DFT results

At the r2SCAN+rVV10 level, the reaction CoCp2 → C10H9Co* + H* (by C-H scission; CoCp2 = bis(cyclopentadienyl)cobalt) on clean (0001) facet of Ru (1.01 nm² supercell) shows a C-H distance at the transition state (a bond that the reaction breaks) of 1.45 Å, a lower bound on the transition state's imaginary frequency of 766 cm-1 and a zero-point correction to the transition-state energy (relative to the separated reactants) of -0.16 eV. According to r2SCAN+rVV10, the reaction GaMe3 → C3H8Ga* + H* (by C-H scission; GaMe3 = trimethylgallium) on clean (110) facet of Mo (1.12 nm² supercell) has a C-H distance at the transition state (a bond that the reaction breaks) of 1.64 Å and a lower bound on the transition state's imaginary frequency of 874 cm-1. At the r2SCAN+rVV10 level, the reaction InCp → C5H4In* + H* (by C-H scission, on the surface's metal atoms; InCp = (cyclopentadienyl)indium) on clean TiN(100) surface (1.16 nm² supercell) (remark: its electronic state is in doubt) shows a C-H distance at the transition state (a bond that the reaction breaks) of 1.66 Å and a lower bound on the transition state's imaginary frequency of 827 cm-1. At the r2SCAN+rVV10 level, the reaction Hhfac → C5HF6O2* + H* (by C-H scission; Hhfac = hexafluoroacetylacetone (enol)) on clean (110) facet of W (1.13 nm² supercell) shows a C-H distance at the transition state (a bond that the reaction breaks) of 1.29 Å and a lower bound on the transition state's imaginary frequency of 494 cm-1.